Relaxed structures from a DFT study of these cases:
- an O vacancy with added F near the interface of amorphous Al2O3 on β-Ga2O3(-201)
- an O vacancy near the interface of amorphous Al2O3 on β-Ga2O3(-201)

They can include metastable forms and reference structures, such as a clean host or a free molecule. Learned potentials proposed many of the starting structures, and made any amorphous part.

A periodic cell (Al48FGa60O161, net moment 1 μB), relaxed in r2SCAN:
270
Lattice="10.5862 0 0 0.3246 10.5813 0 0 0 25.3893" pbc="T T T"
Al 0.462 9.929 0.026
Ga 5.972 8.677 0.122
Ga 3.683 6.651 0.212
Ga 9.881 2.248 0.343
Ga 7.831 0.14 0.414
Ga 1.694 4.228 0.443
O 3.384 4.849 0.81
O 5.452 6.936 0.775
O 7.608 9.071 1.027
O 0.987 2.663 1.079
O 6.21 4.014 1.149
O 0.404 5.511 1.061
O 4.766 9.947 1.092
O 9.593 0.464 1.172
O 3.884 1.905 1.23
O 8.392 6.13 1.152
O 6.655 1.429 1.252
O 2.613 7.688 1.27
O 10.492 8.488 1.3
O 1.851 10.424 1.305
O 8.815 3.382 1.396
Ga 6.462 5.878 2.012
Ga 4.345 3.756 2.079
Ga 2.082 1.595 2.225
Ga 1.045 7.178 2.235
Ga 8.695 8.018 2.179
Ga 3.217 9.268 2.158
Ga 5.073 0.785 2.41
Ga 7.274 2.893 2.473
Ga 9.387 4.941 2.468
Ga 10.848 10.106 2.626
O 4.946 5.301 3.119
O 7.127 7.353 3.147
O 2.768 3.204 3.153
O 9.901 6.709 3.249
O 3.323 0.377 3.289
O 5.509 2.518 3.324
O 7.672 4.632 3.348
O 2.078 6.025 3.42
O 4.292 8.182 3.409
O 1.499 8.823 3.395
O 9.264 9.44 3.448
O 0.634 1.071 3.482
O 6.457 10.249 3.502
O 8.329 1.762 3.59
O 10.527 3.926 3.562
Ga 3.792 6.487 3.951
Ga 5.993 8.526 4.01
Ga 7.797 0.096 4.145
Ga 10.014 2.261 4.14
Ga 1.668 4.352 4.067
Ga 3.208 0.518 5.146
Ga 9.762 6.872 5.121
Ga 5.381 2.648 5.181
Ga 7.564 4.769 5.195
Ga 1.397 8.942 5.234
O 4.904 0.96 5.723
O 9.267 5.202 5.734
O 0.852 7.275 5.744
O 7.076 3.084 5.751
O 3.074 9.434 5.755
O 4.229 3.839 5.936
O 1.496 4.484 5.934
O 6.415 5.961 5.94
O 3.671 6.604 5.86
O 8.613 8.044 5.943
O 5.869 8.71 5.897
O 7.695 0.257 5.989
O 2.078 1.715 5.96
O 9.877 2.386 5.991
O 10.807 10.157 5.963
Ga 4.86 5.379 6.932
Ga 1.907 6.227 6.949
Ga 4.11 8.349 6.933
Ga 0.526 1.127 6.952
Ga 8.11 2.028 6.994
Ga 2.689 3.252 6.972
Ga 10.297 4.139 6.984
Ga 7.058 7.485 6.955
Ga 9.245 9.571 6.953
Ga 6.264 10.479 6.97
O 9.336 0.762 7.968
O 6.574 1.434 8.028
O 0.922 2.897 7.995
O 8.746 3.548 8.037
O 3.114 5.019 7.98
O 0.358 5.654 8.019
O 5.287 7.122 7.968
O 2.544 7.768 7.961
O 7.469 9.232 7.989
O 4.727 9.887 7.993
O 1.533 0.071 8.236
O 3.725 2.195 8.224
O 5.896 4.322 8.219
O 8.086 6.428 8.23
O 10.271 8.538 8.237
Ga 3.242 0.505 8.763
Ga 5.414 2.64 8.781
Ga 7.588 4.758 8.795
Ga 9.785 6.852 8.794
Ga 1.402 8.947 8.769
Ga 9.325 0.785 9.783
Ga 0.772 3.077 9.843
Ga 2.979 5.165 9.838
Ga 5.166 7.263 9.824
Ga 7.324 9.391 9.84
O 0.306 1.388 10.443
O 2.477 3.488 10.414
O 4.669 5.598 10.432
O 6.849 7.708 10.429
O 9.016 9.815 10.45
O 5.855 0.017 10.64
O 3.121 0.652 10.639
F 8.09 2.054 10.566
O 3.997 8.445 10.61
O 1.249 9.105 10.64
O 5.337 2.77 10.666
O 10.202 4.259 10.66
O 7.479 4.865 10.684
O 1.831 6.357 10.656
O 9.659 6.999 10.676
Ga 1.362 0.281 11.643
Ga 4.623 9.968 11.618
Ga 3.5 2.428 11.661
Ga 5.693 4.544 11.683
Ga 0.286 5.796 11.68
Ga 7.877 6.679 11.704
Ga 2.459 7.88 11.662
Ga 10.09 8.735 11.683
Ga 6.359 1.521 11.763
Ga 8.695 3.81 11.79
O 10.707 10.292 12.641
O 1.978 1.815 12.657
O 6.964 3.266 12.724
O 4.138 3.959 12.665
O 6.33 6.066 12.705
O 8.527 8.191 12.686
O 2.875 9.612 12.676
O 7.524 0.469 12.81
O 4.699 1.187 12.751
O 9.701 2.583 12.803
O 9.112 5.449 12.806
O 0.686 7.54 12.795
O 5.677 8.922 12.838
O 1.295 4.694 12.86
O 3.464 6.851 12.95
Ga 9.221 0.906 13.357
Ga 0.813 3.014 13.391
Ga 7.359 9.371 13.419
Ga 2.972 5.155 13.46
Ga 5.162 7.274 13.469
Al 2.783 9.737 14.447
Al 6.884 3.385 14.544
Al 4.647 1.215 14.556
Al 9.135 5.518 14.633
Al 0.561 7.652 14.612
O 4.438 10.153 14.95
O 6.287 1.764 14.99
O 1.286 0.255 15.148
O 8.543 3.886 15.064
O 0.187 5.986 15.128
O 9.076 0.992 15.187
O 0.719 2.922 15.216
O 5.665 4.536 15.208
O 2.161 8.242 15.171
O 2.878 5.057 15.27
O 8.004 6.695 15.331
O 5.328 7.381 15.317
O 7.256 9.512 15.257
O 3.509 2.32 15.372
O 9.979 8.765 15.404
Al 6.424 6.081 15.931
Al 1.837 1.725 16.02
Al 7.294 0.687 16.123
Al 4.054 3.907 16.108
Al 9.634 2.744 16.216
Al 5.552 9.063 16.171
Al 10.495 10.364 16.177
Al 8.453 8.307 16.438
Al 1.357 5.168 16.455
O 7.959 2.279 17.047
Al 2.334 8.32 16.981
O 5.627 0.148 17.052
O 0.099 1.387 17.125
O 10.472 4.184 17.186
O 8.712 10.215 17.24
O 1.498 6.79 17.349
O 6.741 8.096 17.342
O 3.943 9.057 17.266
O 2.641 4.179 17.436
O 6.925 5.254 17.399
O 1.03 9.47 17.455
O 2.592 1.043 17.553
O 5.088 3.518 17.665
O 9.304 7.196 17.707
Al 4.081 0.149 17.922
Al 6.968 3.407 18.095
Al 1.064 0.438 18.297
Al 8.208 5.942 18.37
Al 3.805 4.114 18.73
Al 0.322 7.419 18.697
Al 7.79 0.53 18.832
Al 10.215 4.101 18.922
O 8.46 4.25 18.985
Al 6.62 8.268 19.12
O 6.623 1.908 19.162
O 10.699 5.743 19.557
O 2.099 7.905 19.618
O 4.365 0.441 19.668
O 4.171 5.561 19.658
O 7.476 6.804 19.724
O 4.916 8.338 19.711
O 7.541 9.628 19.712
O 9.15 0.685 19.885
O 0.466 2.866 19.853
O 10.295 8.582 19.924
O 1.169 0.167 19.962
O 3.484 2.933 20.001
Al 3.603 7.174 20.117
Al 5.213 2.061 20.278
Al 1.937 3.062 20.823
Al 4.41 9.71 20.799
Al 10.529 1.268 20.91
Al 1.228 9.097 20.856
Al 9.055 9.598 20.876
O 5.813 3.715 20.96
Al 5.028 5.294 21.338
Al 0.325 5.816 21.307
Al 7.985 6.491 21.399
O 1.663 4.654 21.668
O 9.239 5.233 21.832
O 4.086 6.856 21.799
O 2.913 9.419 21.769
O 8.643 8.028 21.928
O 10.599 10.233 21.921
O 5.396 1.468 21.972
O 1.57 1.817 21.956
O 0.905 7.322 21.996
O 6.405 6.232 22.076
O 5.548 9.31 22.079
O 9.496 2.204 22.231
O 8.144 10.552 22.31
Al 6.161 0.063 22.744
Al 5.608 3.128 22.761
O 4.288 4.399 22.759
Al 5.482 7.637 22.828
Al 8.891 3.729 22.894
Al 9.258 0.643 23.218
Al 2.648 4.751 23.172
O 7.193 3.696 23.484
Al 3.103 9.403 23.561
Al 1.739 1.711 23.681
Al 0.98 7.364 23.732
Al 8.626 8.279 23.681
O 6.917 7.954 23.99
O 3.058 0.524 24.098
O 2.063 3.398 24.149
O 2.195 6.127 24.206
O 9.868 7.03 24.234
O 4.268 8.153 24.183
O 1.524 8.946 24.257
O 0.237 1.018 24.354
O 5.274 2.41 24.403
O 9.758 4.139 24.398
O 9.412 9.72 24.398
O 6.203 10.491 24.497
O 8.262 1.663 24.668
Al 4.493 0.963 25.143
Al 6.823 2.873 25.144
Al 9.587 5.646 25.291

A periodic cell (Al48FGa60O161, charge +1), relaxed in r2SCAN:
270
Lattice="10.5862 0 0 0.3246 10.5813 0 0 0 25.3893" pbc="T T T"
Al 0.463 9.933 0.028
Ga 5.973 8.677 0.126
Ga 3.682 6.654 0.213
Ga 9.883 2.254 0.347
Ga 7.832 0.139 0.42
Ga 1.693 4.233 0.44
O 3.38 4.854 0.829
O 5.45 6.939 0.793
O 7.604 9.075 1.047
O 0.987 2.673 1.095
O 0.399 5.513 1.079
O 4.766 9.946 1.109
O 9.595 0.466 1.184
O 3.884 1.907 1.241
O 6.212 4.014 1.161
O 8.391 6.131 1.168
O 6.655 1.426 1.272
O 2.616 7.684 1.289
O 10.49 8.487 1.316
O 1.852 10.425 1.319
O 8.825 3.379 1.422
Ga 6.463 5.879 2.019
Ga 4.344 3.756 2.085
Ga 2.083 1.597 2.229
Ga 1.044 7.177 2.239
Ga 8.695 8.019 2.185
Ga 3.219 9.269 2.162
Ga 5.076 0.785 2.412
Ga 7.275 2.893 2.477
Ga 9.391 4.94 2.475
Ga 10.848 10.106 2.629
O 4.948 5.3 3.136
O 2.774 3.201 3.176
O 7.129 7.352 3.166
O 3.325 0.38 3.301
O 5.51 2.52 3.336
O 9.9 6.708 3.264
O 7.674 4.633 3.36
O 2.074 6.029 3.44
O 4.289 8.187 3.43
O 1.497 8.824 3.407
O 0.636 1.07 3.498
O 9.267 9.439 3.467
O 6.454 10.254 3.523
O 8.325 1.767 3.612
O 10.525 3.932 3.586
Ga 3.791 6.49 3.95
Ga 5.993 8.529 4.012
Ga 7.798 0.097 4.148
Ga 10.014 2.262 4.14
Ga 1.668 4.351 4.07
Ga 3.208 0.52 5.149
Ga 9.762 6.874 5.127
Ga 5.381 2.65 5.185
Ga 7.564 4.771 5.2
Ga 1.397 8.945 5.238
O 4.901 0.967 5.738
O 9.263 5.208 5.749
O 7.073 3.09 5.765
O 0.849 7.281 5.759
O 3.071 9.441 5.769
O 1.498 4.485 5.943
O 3.673 6.605 5.867
O 5.87 8.711 5.905
O 7.696 0.258 5.997
O 2.081 1.715 5.974
O 9.879 2.387 5.998
O 4.232 3.839 5.951
O 6.418 5.96 5.955
O 8.615 8.044 5.957
O 10.809 10.158 5.979
Ga 4.86 5.382 6.938
Ga 1.909 6.229 6.949
Ga 4.111 8.35 6.933
Ga 0.526 1.13 6.957
Ga 8.111 2.029 6.994
Ga 2.69 3.255 6.978
Ga 10.298 4.14 6.985
Ga 7.058 7.487 6.961
Ga 9.245 9.573 6.958
Ga 6.264 10.481 6.97
O 9.335 0.766 7.975
O 6.575 1.437 8.031
O 0.921 2.901 8.001
O 8.745 3.55 8.041
O 3.113 5.024 7.986
O 0.358 5.656 8.023
O 5.286 7.126 7.974
O 2.544 7.77 7.965
O 7.467 9.236 7.996
O 4.728 9.89 7.997
O 1.534 0.073 8.24
O 3.726 2.197 8.229
O 5.898 4.324 8.225
O 8.087 6.43 8.235
O 10.271 8.54 8.241
Ga 3.243 0.506 8.762
Ga 5.415 2.641 8.78
Ga 7.589 4.76 8.793
Ga 9.786 6.854 8.793
Ga 1.402 8.949 8.767
Ga 9.328 0.785 9.788
Ga 0.772 3.082 9.848
Ga 2.979 5.169 9.844
Ga 5.164 7.267 9.829
Ga 7.321 9.394 9.845
O 0.308 1.392 10.434
O 2.48 3.491 10.406
O 4.671 5.599 10.425
O 6.85 7.71 10.421
O 9.015 9.816 10.442
O 5.853 0.022 10.634
O 3.122 0.654 10.633
F 8.094 2.05 10.553
O 1.829 6.363 10.649
O 3.995 8.451 10.604
O 1.248 9.108 10.633
O 5.342 2.77 10.66
O 10.2 4.264 10.653
O 7.482 4.863 10.677
O 9.66 7.003 10.67
Ga 1.362 0.285 11.642
Ga 4.622 9.973 11.622
Ga 3.5 2.431 11.659
Ga 5.694 4.546 11.681
Ga 0.285 5.803 11.682
Ga 7.877 6.684 11.702
Ga 2.457 7.884 11.664
Ga 10.09 8.739 11.681
Ga 6.358 1.524 11.766
Ga 8.696 3.816 11.792
O 1.972 1.824 12.641
O 10.702 10.301 12.624
O 4.695 1.189 12.743
O 6.966 3.268 12.715
O 4.136 3.965 12.651
O 6.329 6.072 12.689
O 8.524 8.2 12.673
O 2.873 9.616 12.67
O 7.528 0.468 12.795
O 9.704 2.582 12.787
O 1.299 4.694 12.846
O 9.113 5.458 12.796
O 0.687 7.546 12.789
O 5.682 8.92 12.824
O 3.468 6.851 12.937
Ga 9.22 0.911 13.359
Ga 0.811 3.019 13.391
Ga 7.359 9.376 13.423
Ga 2.972 5.158 13.461
Ga 5.163 7.278 13.469
Al 2.782 9.74 14.448
Al 6.887 3.388 14.546
Al 4.646 1.216 14.558
Al 9.135 5.526 14.631
Al 0.561 7.657 14.616
O 4.441 10.151 14.935
O 6.289 1.764 14.973
O 8.55 3.891 15.045
O 1.285 0.264 15.135
O 0.19 5.988 15.117
O 9.075 0.993 15.181
O 0.718 2.927 15.21
O 5.667 4.542 15.198
O 2.162 8.245 15.168
O 2.879 5.059 15.265
O 8.001 6.702 15.32
O 5.329 7.385 15.31
O 7.255 9.516 15.253
O 3.508 2.324 15.363
O 9.977 8.77 15.399
Al 6.426 6.086 15.931
Al 1.835 1.729 16.019
Al 7.289 0.696 16.126
Al 4.055 3.909 16.109
Al 9.633 2.753 16.215
Al 5.549 9.067 16.172
Al 10.492 10.369 16.179
Al 8.452 8.311 16.442
Al 1.358 5.172 16.457
O 5.62 0.157 17.04
O 7.952 2.296 17.024
Al 2.333 8.325 16.985
O 0.099 1.394 17.12
O 10.471 4.189 17.182
O 8.707 10.223 17.24
O 1.493 6.795 17.344
O 6.738 8.099 17.339
O 3.943 9.062 17.261
O 2.643 4.184 17.431
O 6.931 5.256 17.393
O 1.03 9.48 17.449
O 2.592 1.048 17.55
O 5.089 3.523 17.659
O 9.303 7.197 17.705
Al 4.08 0.154 17.924
Al 6.969 3.408 18.091
Al 1.063 0.445 18.298
Al 8.212 5.94 18.372
Al 3.806 4.115 18.73
Al 0.321 7.415 18.701
Al 7.787 0.521 18.845
Al 10.215 4.097 18.922
O 8.461 4.246 18.982
Al 6.617 8.262 19.122
O 6.624 1.905 19.155
O 10.696 5.741 19.557
O 2.098 7.904 19.615
O 4.368 0.439 19.669
O 4.17 5.56 19.662
O 7.477 6.799 19.725
O 4.915 8.335 19.715
O 7.539 9.621 19.718
O 9.146 0.681 19.894
O 0.467 2.862 19.852
O 10.295 8.58 19.927
O 1.167 0.166 19.962
O 3.486 2.93 19.998
Al 3.6 7.171 20.122
Al 5.216 2.059 20.28
Al 1.939 3.058 20.822
Al 4.41 9.709 20.802
Al 10.528 1.267 20.913
Al 1.229 9.098 20.855
Al 9.055 9.592 20.881
O 5.814 3.712 20.964
Al 5.028 5.291 21.34
Al 0.325 5.812 21.309
Al 7.984 6.486 21.402
O 1.663 4.649 21.67
O 9.24 5.229 21.84
O 4.083 6.853 21.806
O 2.911 9.416 21.771
O 8.644 8.023 21.932
O 10.599 10.23 21.928
O 5.399 1.466 21.977
O 1.57 1.815 21.958
O 0.906 7.317 22.001
O 6.405 6.231 22.08
O 5.54 9.308 22.091
O 9.496 2.202 22.241
O 8.143 10.542 22.323
Al 6.158 0.059 22.752
Al 5.608 3.127 22.763
O 4.289 4.397 22.764
Al 5.481 7.632 22.831
Al 8.892 3.728 22.901
Al 9.259 0.64 23.221
Al 2.648 4.75 23.171
O 7.193 3.696 23.491
Al 3.102 9.399 23.562
Al 1.739 1.71 23.682
Al 0.979 7.362 23.735
Al 8.625 8.281 23.682
O 6.917 7.953 23.999
O 3.055 0.521 24.106
O 2.062 3.397 24.155
O 2.191 6.12 24.221
O 9.867 7.032 24.244
O 4.266 8.146 24.196
O 1.525 8.943 24.268
O 0.238 1.02 24.365
O 5.271 2.411 24.411
O 9.754 4.135 24.417
O 9.41 9.72 24.411
O 6.201 10.491 24.509
O 8.26 1.667 24.685
Al 4.489 0.966 25.145
Al 6.821 2.876 25.144
Al 9.583 5.65 25.299

A periodic cell (Al48FGa60O161, charge +1), relaxed in HSE06:
270
Lattice="10.5862 0 0 0.3246 10.5813 0 0 0 25.3893" pbc="T T T"
Al 0.462 9.937 0.023
Ga 5.971 8.685 0.114
Ga 3.674 6.66 0.209
Ga 9.877 2.256 0.348
Ga 7.835 0.146 0.42
Ga 1.685 4.238 0.431
O 3.371 4.858 0.818
O 5.445 6.946 0.774
O 7.603 9.081 1.031
O 0.986 2.674 1.08
O 0.396 5.517 1.07
O 4.763 9.952 1.105
O 9.595 0.468 1.176
O 3.883 1.909 1.238
O 6.209 4.014 1.156
O 8.392 6.134 1.167
O 6.652 1.431 1.264
O 2.615 7.687 1.292
O 10.487 8.492 1.318
O 1.847 10.427 1.32
O 8.824 3.382 1.425
Ga 6.453 5.889 2.005
Ga 4.338 3.763 2.074
Ga 2.076 1.603 2.226
Ga 1.039 7.185 2.239
Ga 8.69 8.028 2.18
Ga 3.217 9.276 2.154
Ga 5.07 0.793 2.405
Ga 7.27 2.901 2.47
Ga 9.382 4.946 2.472
Ga 10.845 10.109 2.623
O 4.938 5.312 3.115
O 7.117 7.364 3.147
O 2.764 3.212 3.16
O 3.319 0.388 3.298
O 5.506 2.525 3.332
O 9.895 6.713 3.264
O 7.669 4.637 3.36
O 2.071 6.034 3.438
O 4.285 8.191 3.426
O 1.487 8.83 3.407
O 0.623 1.079 3.484
O 9.256 9.453 3.451
O 6.449 10.26 3.517
O 8.318 1.774 3.609
O 10.52 3.937 3.581
Ga 3.786 6.495 3.944
Ga 5.987 8.537 4.005
Ga 7.791 0.106 4.144
Ga 10.006 2.269 4.136
Ga 1.661 4.357 4.063
Ga 3.212 0.514 5.148
Ga 9.768 6.867 5.128
Ga 5.386 2.644 5.183
Ga 7.569 4.765 5.2
Ga 1.399 8.941 5.238
O 4.903 0.962 5.73
O 9.267 5.203 5.743
O 7.075 3.086 5.76
O 0.854 7.277 5.753
O 3.074 9.435 5.761
O 1.505 4.479 5.938
O 3.68 6.598 5.863
O 5.876 8.704 5.899
O 7.699 0.251 5.994
O 2.089 1.704 5.983
O 9.883 2.382 5.995
O 4.242 3.828 5.962
O 6.428 5.949 5.967
O 8.624 8.034 5.965
O 10.816 10.148 5.988
Ga 4.863 5.377 6.938
Ga 1.911 6.225 6.948
Ga 4.113 8.347 6.93
Ga 0.527 1.126 6.955
Ga 8.112 2.026 6.993
Ga 2.692 3.25 6.976
Ga 10.3 4.137 6.984
Ga 7.061 7.484 6.959
Ga 9.247 9.57 6.957
Ga 6.266 10.478 6.968
O 9.334 0.765 7.974
O 6.57 1.439 8.018
O 0.92 2.902 8.002
O 8.742 3.554 8.028
O 3.113 5.023 7.987
O 0.354 5.659 8.012
O 5.285 7.126 7.974
O 2.541 7.772 7.953
O 7.465 9.235 7.996
O 4.723 9.893 7.985
O 1.537 0.068 8.241
O 3.728 2.194 8.234
O 5.9 4.319 8.231
O 8.088 6.427 8.24
O 10.274 8.536 8.243
Ga 3.243 0.505 8.761
Ga 5.416 2.638 8.781
Ga 7.591 4.758 8.794
Ga 9.786 6.853 8.792
Ga 1.403 8.947 8.766
Ga 9.335 0.775 9.786
Ga 2.987 5.159 9.846
Ga 5.171 7.256 9.829
Ga 7.328 9.386 9.848
Ga 0.778 3.072 9.85
O 0.315 1.381 10.427
O 2.484 3.483 10.405
O 4.678 5.59 10.421
O 6.855 7.703 10.419
O 9.023 9.806 10.435
O 5.862 0.007 10.648
O 3.131 0.641 10.634
F 8.105 2.032 10.552
O 4.006 8.435 10.617
O 1.258 9.095 10.634
O 5.35 2.758 10.663
O 10.212 4.251 10.666
O 7.491 4.853 10.679
O 1.842 6.349 10.663
O 9.669 6.992 10.671
Ga 1.367 0.277 11.641
Ga 4.627 9.961 11.623
Ga 3.503 2.424 11.662
Ga 5.699 4.539 11.682
Ga 0.293 5.795 11.685
Ga 7.881 6.679 11.703
Ga 2.465 7.875 11.669
Ga 10.095 8.731 11.682
Ga 6.355 1.515 11.776
Ga 8.702 3.816 11.802
O 1.971 1.82 12.631
O 4.135 3.963 12.642
O 10.7 10.301 12.613
O 6.97 3.263 12.719
O 6.329 6.069 12.681
O 8.522 8.199 12.664
O 2.876 9.609 12.673
O 7.531 0.463 12.801
O 4.697 1.187 12.751
O 9.706 2.575 12.79
O 9.116 5.454 12.8
O 0.687 7.542 12.794
O 5.685 8.915 12.832
O 1.302 4.686 12.855
O 3.474 6.843 12.948
Ga 9.223 0.905 13.359
Ga 0.813 3.01 13.391
Ga 7.362 9.371 13.425
Ga 2.975 5.15 13.462
Ga 5.169 7.272 13.47
Al 2.786 9.732 14.449
Al 4.65 1.209 14.567
Al 6.893 3.381 14.552
Al 9.143 5.52 14.635
Al 0.562 7.654 14.621
O 4.441 10.146 14.937
O 6.292 1.758 14.976
O 8.556 3.887 15.045
O 1.288 0.252 15.136
O 0.195 5.986 15.121
O 9.079 0.983 15.181
O 0.719 2.905 15.206
O 5.675 4.534 15.204
O 2.16 8.243 15.171
O 2.88 5.042 15.264
O 8.01 6.694 15.325
O 5.345 7.378 15.309
O 7.261 9.511 15.255
O 3.512 2.315 15.375
O 9.978 8.766 15.405
Al 6.436 6.079 15.93
Al 1.835 1.713 16.017
Al 7.295 0.69 16.128
Al 4.056 3.903 16.119
Al 9.641 2.745 16.213
Al 5.557 9.061 16.174
Al 10.494 10.364 16.179
Al 8.453 8.309 16.446
Al 1.37 5.173 16.463
O 5.619 0.149 17.036
O 7.957 2.295 17.018
Al 2.331 8.327 16.986
O 0.102 1.385 17.117
O 10.489 4.179 17.18
O 8.706 10.226 17.243
O 1.493 6.798 17.347
O 6.744 8.098 17.342
O 3.945 9.056 17.257
O 2.662 4.201 17.438
O 6.931 5.258 17.394
O 1.03 9.478 17.45
O 2.59 1.036 17.547
O 5.094 3.529 17.667
O 9.302 7.199 17.71
Al 4.08 0.145 17.919
Al 6.974 3.409 18.084
Al 1.063 0.44 18.295
Al 8.208 5.945 18.37
Al 3.817 4.124 18.739
Al 0.322 7.415 18.703
Al 7.785 0.519 18.846
Al 10.217 4.102 18.916
O 8.465 4.251 18.966
Al 6.62 8.263 19.123
O 6.627 1.909 19.15
O 10.691 5.743 19.557
O 2.102 7.908 19.614
O 4.367 0.442 19.662
O 4.171 5.568 19.671
O 7.475 6.799 19.726
O 4.917 8.341 19.712
O 7.542 9.62 19.717
O 9.139 0.679 19.9
O 0.459 2.868 19.852
O 10.301 8.583 19.925
O 1.159 0.173 19.959
O 3.481 2.936 19.997
Al 3.603 7.179 20.127
Al 5.217 2.064 20.275
Al 1.932 3.062 20.818
Al 1.23 9.104 20.846
Al 4.411 9.713 20.796
Al 10.522 1.27 20.914
Al 9.06 9.594 20.88
O 5.805 3.715 20.963
Al 5.025 5.296 21.344
Al 0.317 5.811 21.308
Al 7.982 6.488 21.402
O 1.658 4.652 21.665
O 9.233 5.228 21.838
O 4.088 6.86 21.806
O 2.911 9.42 21.762
O 8.647 8.021 21.924
O 10.598 10.233 21.924
O 5.408 1.468 21.968
O 1.56 1.822 21.954
O 0.904 7.311 21.999
O 6.402 6.236 22.079
O 5.535 9.317 22.085
O 9.488 2.201 22.244
O 8.143 10.53 22.332
Al 6.157 0.062 22.751
Al 5.602 3.128 22.757
O 4.282 4.399 22.761
Al 5.48 7.643 22.824
Al 8.884 3.727 22.904
Al 9.26 0.64 23.22
Al 2.642 4.755 23.163
O 7.185 3.688 23.488
Al 3.101 9.405 23.553
Al 1.729 1.717 23.676
Al 0.975 7.366 23.73
Al 8.624 8.297 23.669
O 6.915 7.969 23.985
O 3.046 0.527 24.098
O 2.05 3.406 24.145
O 2.191 6.126 24.213
O 9.862 7.042 24.24
O 4.264 8.154 24.186
O 1.526 8.945 24.263
O 0.234 1.024 24.362
O 5.265 2.411 24.403
O 9.738 4.146 24.416
O 9.414 9.725 24.409
O 6.188 10.495 24.503
O 8.258 1.67 24.686
Al 4.482 0.968 25.139
Al 6.812 2.87 25.139
Al 9.581 5.66 25.296
